{"compound": "rhombohedral Ti₃ZrTe₈", "space_group": "R3̄m", "method": "rVV10", "density of states N(E) averaged over approximately EF ± 0.4 eV [states/eV per atom]": 0.540, "Voigt–Reuss–Hill shear modulus [GPa]": 11.68, "Young's modulus (Voigt–Reuss–Hill average) [GPa]": 30.90, "single-crystal elastic constant C11 [GPa]": 65.98, "single-crystal elastic constant C12 [GPa]": 18.15, "single-crystal elastic constant C13 [GPa]": 16.13}
{"compound": "La13Zn2", "space_group": "P-1", "system": "neutral Zn vacancy, 30-atom cell", "method": "DFT-PBEsol", "density of states N(E) averaged over approximately EF ± 0.4 eV [states/eV per atom]": 1.429}
{"compound": "cubic IrRuTaSc", "space_group": "F4̄3m", "method": "WC", "density of states N(E) averaged over approximately EF ± 0.4 eV [states/eV per atom]": 0.843}
{"compound": "Mg3ZrAu2", "space_group": "Pmc21", "method": "HISS", "density of states N(E) averaged over approximately EF ± 0.4 eV [states/eV per atom]": 0.402}
{"compound": "tetragonal Pd₂PtSc", "space_group": "P4/mmm", "system": "neutral Pt antisite on the Pd site (Pt_{Pd}), 32-atom cell", "method": "r2SCAN+SOC", "density of states N(E) averaged over approximately EF ± 0.4 eV [states/eV per atom]": 0.676}
{"compound": "tetragonal ScYSe₂", "space_group": "P4/mmm", "system": "P on the Se site (P_{Se}) (next to 2 Sc and 4 Y), 1 in 16", "method": "DFT-r2SCAN", "density of states N(E) averaged over approximately EF ± 0.4 eV [states/eV per atom]": 0.582}
{"compound": "tetragonal TaYGe", "space_group": "P4/nmm", "method": "DFT-HSE06", "density of states N(E) averaged over approximately EF ± 0.4 eV [states/eV per atom]": 0.618}
{"compound": "ScHf4N5", "space_group": "C2/m", "system": "O substituting for N (site 1 of 3), 1 in 15", "method": "BEEF-vdW", "density of states N(E) averaged over approximately EF ± 0.4 eV [states/eV per atom]": 0.297}
{"compound": "Mo9NiSi6", "space_group": "C2", "method": "r2SCAN+rVV10", "density of states N(E) averaged over approximately EF ± 0.4 eV [states/eV per atom]": 0.568}
{"compound": "RuAgCuO4", "space_group": "Imma", "system": "Ir substituting for Ru, 1 in 4", "method": "r2SCAN+rVV10", "density of states N(E) averaged over approximately EF ± 0.4 eV [states/eV per atom]": 0.284, "spin polarization near the Fermi level [%]": -7.29, "total spin moment per cell [Bohr magnetons]": 6.896, "largest local magnetic moment (spin contribution) [Bohr magnetons]": 1.577}
{"compound": "Ni9Ga2As", "space_group": "P4/mmm", "method": "DFT-r2SCAN", "density of states N(E) averaged over approximately EF ± 0.4 eV [states/eV per atom]": 0.630, "spin polarization near the Fermi level [%]": -31.22, "largest local magnetic moment (spin contribution) [Bohr magnetons]": 0.342}
{"compound": "ZrMoN2", "space_group": "P-6m2", "system": "neutral Mo interstitial, 32-atom cell", "method": "r2SCAN+SOC", "density of states N(E) averaged over approximately EF ± 0.4 eV [states/eV per atom]": 0.429}
{"compound": "cubic ZnCuNiTi", "space_group": "F4̄3m", "method": "DFT-HSE06", "density of states N(E) averaged over approximately EF ± 0.4 eV [states/eV per atom]": 0.565}
{"compound": "B2 nickel monoaluminide", "system": "Sn on the Ni site (Sn_{Ni}), 1 in 16", "method": "DFT-HSE06", "density of states N(E) averaged over approximately EF ± 0.4 eV [states/eV per atom]": 0.263}
{"compound": "trigonal InZnLa", "space_group": "P31m", "system": "Ga on the Zn site (Ga_{Zn}) (next to 3 In and 6 La), 1 in 9", "method": "DFT-PBEsol", "density of states N(E) averaged over approximately EF ± 0.4 eV [states/eV per atom]": 0.682}
{"compound": "monoclinic Ir₆Hf₅Mg", "space_group": "C2/m", "method": "DFT (LDA)", "density of states N(E) averaged over approximately EF ± 0.4 eV [states/eV per atom]": 0.612}